crystal, space group, system, theory, result
TaB2, Pmmn, at the lattice parameters of WB2, r2SCAN meta-GGA, mean distance to the nearest neighbour 1.939 Å; mean distance from the Ta site to its 8 nearest neighbours 2.320 Å
YScC, P2/m, "+2.4% uniaxial strain along [010], other dimensions held", r2SCAN meta-GGA, mean distance to the nearest neighbour 2.356 Å; shortest distance from Sc to its first shell of neighbours 2.279 Å; longest distance from Sc to its first shell of neighbours 2.347 Å
SiCl4, I-42m, on the lattice of SiBr4, HSE06+D3, mean distance to the nearest neighbour 2.018 Å; mean distance from the Cl site to its first shell of neighbours 2.018 Å
ZnTlF6, P-1, on the lattice of HgTlF6, r2SCAN+D3(BJ), mean distance to the nearest neighbour 1.967 Å; mean distance from the Zn site to its 4 nearest neighbours 1.904 Å